When AlAs (aluminum arsenide) is calculated with DFT-LDA, the Vickers hardness (empirical model) is 6.171 GPa, the speed of sound (longitudinal, polycrystalline) is 5.858 km/s, the shear sound speed (polycrystalline) is 3.307 km/s and the θ_D^el is 387.1 K. In the lab, it shows a microindentation hardness of 5 GPa (sphalerite, 50 g load), a longitudinal speed of sound of 5.7 km/s (approximate, derived from GaAs/AlAs superlattice line frequencies with elastic model, along growth axis, Raman folded acoustic phonons) and a Debye temperature of 416 K (single crystal).
When a sheet of CrPCl (two layers, turned 180°, P over Cr) is calculated with DFT-LDA, the calculated VBM–CBM gap is 0.00 eV.
When an ultrathin sheet of ScSbTe3 is calculated with HSE06 hybrid DFT (remark: doubtful), the IP is 4.85 eV.
When Ag4TiSe4 [I-42m] is calculated with GGA-PBEsol, the volume per atom is 23.8 Å3/atom.
When an ultrathin sheet of In2Te3 (indium(III) telluride) is calculated with PBEsol+D3, the work function φ is 5.34 eV.
We ran rVV10 on an ultrathin sheet of GeGaSbTe4 (180°-twisted bilayer, Te-on-Sb stacking) (remark: doubtful) and found that its work function φ is 5.04 eV.
When VW [Pm-3m] (SL with (m, n) = (1, 1)) is calculated with GGA-PBE, the density of states within about 0.4 eV of the Fermi energy is 0.800 states/eV per atom, the isotropically averaged Drude plasma energy is 7.619 eV and the directionally averaged resistivity–mean free path product is 5.822 10⁻¹⁶ Ω m².
We ran WC on a sheet of VTe2 (two layers, parallel, Te over a hollow) (remark: doubtful) and found that its density of states within about 0.2 eV of the Fermi energy is 0.296 states/eV per atom and its spin polarization near E_F is -25.80 %.
We ran GGA-PBEsol on GeC3 [P-4m2] and found that its ΔH_f is 0.83 eV atom⁻¹.
We ran revPBE on WMoCo3Ni3 [P-6m2] (SL with (m, n) = (1, 1)) and found that its density of states within about 0.4 eV of the Fermi energy is 0.952 states/eV per atom.
We ran PBE+D3(BJ) on an ultrathin sheet of BiSbSTe2 (remark: doubtful) and found that its electron affinity (EA) is 4.25 eV.
We ran r2SCAN meta-GGA on V2CP MAX phase [P63/mmc] and found that its volume per atom is 11.0 Å3/atom.
When WO3 (tungsten trioxide) [R-3c] is calculated with r²SCANh, the calculated VBM–CBM gap is 1.82 eV. When WO3 (P21/c) is measured, the band gap is 2.7 eV (n-type).
When ordered CdSi0.5Ge0.5N2 [P3m1] (SL with (m, n) = (2, 2)) is calculated with MS2 (remark: doubtful: it includes the strain energy of another functional's geometry), the ΔH_f is 0.16 eV atom⁻¹.
We ran WC on MnFeC2O6 [R-3] (SL with (m, n) = (1, 1)) (remark: not the ground state; doubtful: it includes the strain energy of another functional's geometry) and found that its ΔH_f is -1.32 eV atom⁻¹.
We ran r2SCAN meta-GGA on ordered CdS0.25Se0.25Te0.5 [Pm] and found that its calculated VBM–CBM gap is 0.76 eV.
We ran DFT-LDA on Cs2SnCdI6 [P4/m] (remark: doubtful: it includes the strain energy of another functional's geometry) and found that its ΔH_f is -1.32 eV atom⁻¹.
We ran PBE+D3(BJ) on an ultrathin sheet of CdF2 (cadmium fluoride) (180°-twisted bilayer, F-on-Cd stacking) and found that its adhesion energy between the two layers is 0.300 J/m^2.
When HfZrTiSnO8 [P2] (SL with (m, n) = (1, 1)) is calculated with GGA-PBEsol, the electron band mass is 2.92 m_e.
When an ultrathin sheet of NbSe2 (niobium diselenide) (bilayer, one layer rotated by 180°, Se at the hollow site) is calculated with PBE+D3(BJ), the density of states within about 0.2 eV of the Fermi energy is 0.861 states/eV per atom and the adhesion energy between the two layers is 0.620 J/m^2.
When NaAgCl2 [P4/mmm] (1 + 1 superlattice) is calculated with PET-MAD-S 1.6+D3(BJ) (machine-learned potential), the volume per atom is 21.3 Å3/atom.
When an ultrathin sheet of SnSSe (parallel-stacked bilayer, S on top of S) is calculated with DFT-LDA (remark: doubtful), the IP is 6.01 eV.
When a sheet of ScBiSe2Te (two layers, turned 180°, Te over Sc) is calculated with PBE+D3(BJ) (remark: doubtful), the electron affinity (EA) is 6.02 eV.
When zinc-blende GaP [F-43m] is calculated with LAK, the bulk modulus B_0 is 80 GPa. When it is measured, the bulk modulus is 89 GPa (cubic).
When HfScN2 [P4/mmm] (SL with (m, n) = (3, 3)) is calculated with GGA-PBE, the density of states within about 0.4 eV of the Fermi energy is 0.204 states/eV per atom, the Hill shear modulus is 170.2 GPa, the VRH-averaged elastic modulus E is 410.0 GPa, the VRH Poisson's ratio is 0.204, the speed of sound (longitudinal, polycrystalline) is 7.134 km/s and the shear sound speed (polycrystalline) is 4.349 km/s.
We ran HSEsol on a sheet of SnZnTe2 (two layers, turned 180°, Te over a hollow) and found that its calculated VBM–CBM gap is 0.77 eV.
When Ti2Pt2GeSi [P-4m2] is calculated with WC, the harmonic average of the effective mass of holes over crystal directions is 0.692 m_e.
We ran GFN1-xTB (tight binding) on Al3Ga3P4As2 [Cm] (SL with (m, n) = (1, 1)) and found that its bulk modulus B_0 is 62 GPa.
We ran GGA-PBEsol on PdNiSeTe [P3m1] and found that its ΔH_f is -0.19 eV atom⁻¹.
We ran r²SCAN+rVV10 on InGaPAs [P-4m2] (2 + 2 superlattice) and found that its electron band mass is 0.06 m_e.
We ran DFT-LDA on rock-salt hafnium nitride and found that its calculated VBM–CBM gap is 0.00 eV. Experiment gives HfN (Fm-3m) a band gap of 0 eV (a metal, no gap).
When ordered Na0.5Li0.5AsSe2 [Cm] (SL with (m, n) = (2, 2)) is calculated with GGA-PBEsol, the calculated VBM–CBM gap is 0.48 eV.